{"formula": "a-In-Zn-O (cation ratio In:Zn = 1:1)", "case": "In atom (bonded to 6 O at 2.09 to 2.59 Å), pristine structure from quench run 5", "xc": "r2SCAN", "remark": "such values missed their lab check, which had only other elements; a learned potential made the glass", "quadrupole coupling C_Q of ¹¹⁵In [MHz]": -238, "field-gradient asymmetry η": 0.36}
{"formula": "amorphous In-Ga-Zn-O (In:Ga:Zn = 3:2:1)", "case": "In atom (bonded to 5 O; to 6 O without the defect; 2.61 Å from the defect) at an O vacancy holding one H (charge -1; as H on metal; the missing O was bonded to 2 In, 1 Ga and 1 Zn; nearest metals Zn at 1.8 Å, Ga at 2.0 Å, In at 2.2 Å, In at 2.6 Å and In at 3.3 Å)", "xc": "r2SCAN", "remark": "such values missed their lab check, which had only other elements; a learned potential made the glass; it may ionize in a larger cell; metals trap two of the electrons, and in HSE06 such forms are almost never as stable as charge +1; includes a lasting rearrangement of the glass", "quadrupole coupling C_Q of ¹¹⁵In [MHz]": 253, "field-gradient asymmetry η": 0.84}
{"formula": "a-In-Zn-O (cation ratio In:Zn = 5:1)", "case": "In atom (bonded to 6 O; 2.97 Å from the defect) at interstitial H (charge +1; as a hydroxyl; nearest metals Zn at 2.4 Å, In at 2.6 Å, In at 2.7 Å, In at 2.8 Å and Zn at 2.8 Å)", "xc": "r2SCAN", "remark": "such values missed their lab check, which had only other elements; a learned potential made the glass; the sign means little, as η is near 1", "quadrupole coupling C_Q of ¹¹⁵In [MHz]": 112, "field-gradient asymmetry η": 0.95}
{"formula": "amorphous In-Ga-Zn-O (In:Ga:Zn = 10:1:1)", "case": "In atom (bonded to 5 O; 3.91 Å from the defect) at an O vacancy (charge +2; the missing O was bonded to 4 In; nearest metals In at 2.1 Å, In at 2.2 Å, In at 2.5 Å, In at 2.7 Å and In at 3.0 Å)", "xc": "r2SCAN", "remark": "such values missed their lab check, which had only other elements; a learned potential made the glass; includes a lasting rearrangement of the glass", "quadrupole coupling C_Q of ¹¹⁵In [MHz]": -193, "field-gradient asymmetry η": 0.56}
{"formula": "a-In-Zn-O (cation ratio In:Zn = 2:1)", "case": "In atom (bonded to 6 O; 3.29 Å from the defect) at interstitial H (charge -1; as H on metal; nearest metals Zn at 1.7 Å, In at 2.0 Å, Zn at 2.5 Å, In at 3.1 Å and In at 3.3 Å)", "xc": "HSE06 on r2SCAN geometries", "remark": "such values missed their lab check, which had only other elements; a learned potential made the glass; usually not the lowest form at this charge; includes a lasting rearrangement of the glass", "quadrupole coupling C_Q of ¹¹⁵In [MHz]": -348}
{"formula": "amorphous In-Ga oxide (In:Ga = 3:1)", "case": "In atom (bonded to 5 O; 3.67 Å from the defect) at interstitial H (charge -1; as H on metal; nearest metals In at 1.9 Å, In at 2.0 Å, Ga at 2.7 Å, In at 3.2 Å and In at 3.2 Å)", "xc": "HSE06 on r2SCAN geometries", "remark": "such values missed their lab check, which had only other elements; a learned potential made the glass; usually not the lowest form at this charge; includes a lasting rearrangement of the glass; the sign means little, as η is near 1", "quadrupole coupling C_Q of ¹¹⁵In [MHz]": -293}
{"formula": "a-In-Ga-O (cation ratio In:Ga = 1:1)", "case": "In atom (bonded to 5 O; 3.66 Å from the defect) at interstitial H (charge +1; as a hydroxyl; nearest metals In at 2.5 Å, Ga at 2.5 Å, Ga at 2.7 Å, Ga at 3.1 Å and Ga at 3.1 Å)", "xc": "r2SCAN", "remark": "such values missed their lab check, which had only other elements; a learned potential made the glass; includes a lasting rearrangement of the glass", "quadrupole coupling C_Q of ¹¹⁵In [MHz]": 87, "field-gradient asymmetry η": 0.61}
{"formula": "amorphous In2O3", "case": "In atom (bonded to 5 O; 3.89 Å from the defect) at an O vacancy (charge +2; the missing O was bonded to 4 In; nearest metals In at 2.3 Å, In at 2.5 Å, In at 2.5 Å, In at 2.7 Å and In at 3.7 Å)", "xc": "LAK on r2SCAN geometries", "remark": "such values missed their lab check, which had only other elements; a learned potential made the glass", "quadrupole coupling C_Q of ¹¹⁵In [MHz]": -224}
{"formula": "amorphous In-Ga-Zn-O (In:Ga:Zn = 1:2:1)", "case": "In atom (with a share of the trapped electrons; neighbours O at 2.16, 2.24, 2.26, 2.48 and 2.49 Å; nearest metal Ga at 2.72 Å; 2.92 Å from the defect) at interstitial H (charge -1; as a hydroxyl; nearest metals Ga at 2.3 Å, Ga at 2.4 Å, In at 2.5 Å, Ga at 2.6 Å and In at 2.9 Å)", "xc": "LAK on r2SCAN geometries", "remark": "such values missed their lab check, which had only other elements; a learned potential made the glass; metals trap two of the electrons, and in HSE06 such forms are almost never as stable as charge +1; includes a lasting rearrangement of the glass", "quadrupole coupling C_Q of ¹¹⁵In [MHz]": -275, "field-gradient asymmetry η": 0.22}
{"formula": "amorphous In-Ga-Zn oxide (In:Ga:Zn = 5:1:3)", "case": "In atom (bonded to 6 O at 2.02 to 2.55 Å), defect-free, quenched sample 5", "xc": "HSE06 on r2SCAN geometries", "remark": "such values missed their lab check, which had only other elements; a learned potential made the glass", "quadrupole coupling C_Q of ¹¹⁵In [MHz]": -213}
{"formula": "a-In-Ga-O (cation ratio In:Ga = 2:1)", "case": "In atom (bonded to 5 O; 3.48 Å from the defect) at an O vacancy holding one H (charge -1; as H on metal; the missing O was bonded to 2 In and 1 Ga; nearest metals In at 1.6 Å, Ga at 1.8 Å, In at 2.2 Å, In at 3.5 Å and In at 3.5 Å)", "xc": "r2SCAN", "remark": "such values missed their lab check, which had only other elements; a learned potential made the glass; it may ionize in a larger cell; metals trap two of the electrons, and in HSE06 such forms are almost never as stable as charge +1", "quadrupole coupling C_Q of ¹¹⁵In [MHz]": -233, "field-gradient asymmetry η": 0.08}
{"formula": "amorphous In-Ga-Zn-O (In:Ga:Zn = 1:1:2)", "case": "In atom (bonded to 6 O; 3.74 Å from the defect) at interstitial H (charge -1; as H on metal; nearest metals Zn at 1.6 Å, In at 1.9 Å, Ga at 2.5 Å, Ga at 3.0 Å and Ga at 3.4 Å)", "xc": "r2SCAN", "remark": "such values missed their lab check, which had only other elements; a learned potential made the glass; usually not the lowest form at this charge; includes a lasting rearrangement of the glass", "quadrupole coupling C_Q of ¹¹⁵In [MHz]": 135, "field-gradient asymmetry η": 0.48}
{"formula": "amorphous In-Ga-Zn-O (In:Ga:Zn = 3:1:1)", "case": "In atom (bonded to 6 O; 3.71 Å from the defect) at an O vacancy holding one H (charge +1; as H on metal; the missing O was bonded to 2 In and 2 Zn; nearest metals Zn at 1.7 Å, Zn at 1.8 Å, In at 2.5 Å, In at 2.7 Å and Zn at 3.6 Å)", "xc": "r2SCAN", "remark": "such values missed their lab check, which had only other elements; a learned potential made the glass", "quadrupole coupling C_Q of ¹¹⁵In [MHz]": 171, "field-gradient asymmetry η": 0.71}
{"formula": "a-In-Zn-O (cation ratio In:Zn = 1:2)", "case": "In atom (with a share of the trapped electrons; neighbours O at 2.18, 2.18 and 2.24 Å; nearest metal Zn at 2.56 Å; 1.91 Å from the defect) at an O vacancy holding one H (charge -1; as H on metal; the missing O was bonded to 2 In and 2 Zn; nearest metals Zn at 1.9 Å, In at 1.9 Å, Zn at 2.4 Å, In at 2.6 Å and Zn at 3.0 Å)", "xc": "HSE06 on r2SCAN geometries", "remark": "such values missed their lab check, which had only other elements; a learned potential made the glass; it may ionize in a larger cell; metals trap two of the electrons, and in HSE06 such forms are almost never as stable as charge +1", "quadrupole coupling C_Q of ¹¹⁵In [MHz]": 438, "field-gradient asymmetry η": 0.51}
{"formula": "amorphous In-Ga-Zn-O (In:Ga:Zn = 4:1:1)", "case": "In atom (with a share of the trapped electrons; neighbours O at 2.17, 2.18, 2.20 and 2.26 Å; H at 2.12 Å; nearest metal In at 2.69 Å; 1.79 Å from the defect) at an O vacancy holding one H (charge -1; as H on metal; the missing O was bonded to 4 In; nearest metals In at 1.8 Å, In at 2.1 Å, In at 2.5 Å, In at 2.5 Å and Ga at 3.4 Å)", "xc": "r2SCAN", "remark": "such values missed their lab check, which had only other elements; a learned potential made the glass; it may ionize in a larger cell; metals trap two of the electrons, and in HSE06 such forms are almost never as stable as charge +1", "quadrupole coupling C_Q of ¹¹⁵In [MHz]": -188, "field-gradient asymmetry η": 0.15}
{"formula": "amorphous In-Ga-Zn oxide (In:Ga:Zn = 5:1:6)", "case": "In atom (bonded to 5 O; 2.96 Å from the defect) at an O vacancy holding two H (charge 0; as two H on metals; the missing O was bonded to 1 In and 2 Zn; nearest metals Zn at 1.9 Å, In at 2.1 Å, Zn at 2.1 Å, Zn at 2.8 Å and Zn at 3.0 Å)", "xc": "r2SCAN", "remark": "such values missed their lab check, which had only other elements; a learned potential made the glass; includes a lasting rearrangement of the glass", "quadrupole coupling C_Q of ¹¹⁵In [MHz]": -171, "field-gradient asymmetry η": 0.57}
{"formula": "amorphous In-Ga-Zn-O (In:Ga:Zn = 2:1:3)", "case": "In atom (with a share of the trapped electrons; neighbours O at 2.08, 2.12 and 2.31 Å; nearest metal Zn at 2.61 Å; 1.79 Å from the defect) at an O vacancy holding one H (charge -1; as H on metal; the missing O was bonded to 2 In and 2 Zn; nearest metals Zn at 1.7 Å, In at 1.8 Å, Zn at 2.0 Å, In at 2.4 Å and In at 3.5 Å)", "xc": "LAK on r2SCAN geometries", "remark": "such values missed their lab check, which had only other elements; a learned potential made the glass; it may ionize in a larger cell; metals trap two of the electrons, and in HSE06 such forms are almost never as stable as charge +1", "quadrupole coupling C_Q of ¹¹⁵In [MHz]": -452, "field-gradient asymmetry η": 0.58}
{"formula": "amorphous In-Ga-Zn-O (In:Ga:Zn = 1:3:6)", "case": "In atom (bonded to 6 O at 2.10 to 2.36 Å), pristine structure from quench run 8", "xc": "r2SCAN", "remark": "such values missed their lab check, which had only other elements; a learned potential made the glass; the sign means little, as η is near 1", "quadrupole coupling C_Q of ¹¹⁵In [MHz]": -191, "field-gradient asymmetry η": 0.91}
{"formula": "amorphous In-Ga-Zn-O (In:Ga:Zn = 2:3:1)", "case": "In atom (with a share of the trapped electrons; neighbours O at 2.17, 2.20 and 2.29 Å; nearest metal In at 2.92 Å; 4.08 Å from the defect) at an O vacancy holding one H (charge -1; as H on metal; the missing O was bonded to 2 In and 2 Ga; nearest metals Ga at 1.8 Å, In at 2.4 Å, Ga at 2.5 Å, In at 3.1 Å and In at 3.3 Å)", "xc": "LAK on r2SCAN geometries", "remark": "such values missed their lab check, which had only other elements; a learned potential made the glass; it may ionize in a larger cell; metals trap two of the electrons, and in HSE06 such forms are almost never as stable as charge +1", "quadrupole coupling C_Q of ¹¹⁵In [MHz]": -334, "field-gradient asymmetry η": 0.52}
{"formula": "amorphous In-Ga-Zn-O (In:Ga:Zn = 1:4:1)", "case": "In atom (bonded to 5 O; to 4 O without the defect; 2.76 Å from the defect) at an O vacancy holding two H (charge +2; as one H on metal and a hydroxyl; the missing O was bonded to 1 In, 1 Ga and 1 Zn; nearest metals Ga at 2.0 Å, In at 2.2 Å, Zn at 2.2 Å, Ga at 3.2 Å and Ga at 3.8 Å)", "xc": "LAK on r2SCAN geometries", "remark": "such values missed their lab check, which had only other elements; a learned potential made the glass", "quadrupole coupling C_Q of ¹¹⁵In [MHz]": 188}
{"formula": "amorphous In-Ga oxide (In:Ga = 1:2)", "case": "In atom (bonded to 6 O; 3.75 Å from the defect) at interstitial H (charge -1; as H on metal; nearest metals Ga at 1.7 Å, In at 1.9 Å, Ga at 3.1 Å, Ga at 3.2 Å and In at 3.2 Å)", "xc": "HSE06 on r2SCAN geometries", "remark": "such values missed their lab check, which had only other elements; a learned potential made the glass; usually not the lowest form at this charge; includes a lasting rearrangement of the glass", "quadrupole coupling C_Q of ¹¹⁵In [MHz]": 218}
{"formula": "a-In-Ga-O (cation ratio In:Ga = 1:5)", "case": "In atom (bonded to 6 O; to 5 O without the defect; 3.28 Å from the defect) at an O vacancy holding one H (charge +1; as H on metal; the missing O was bonded to 1 In and 2 Ga; nearest metals Ga at 1.7 Å, In at 2.1 Å, Ga at 2.3 Å, Ga at 3.2 Å and Ga at 3.4 Å)", "xc": "HSE06 on r2SCAN geometries", "remark": "such values missed their lab check, which had only other elements; a learned potential made the glass", "quadrupole coupling C_Q of ¹¹⁵In [MHz]": 158}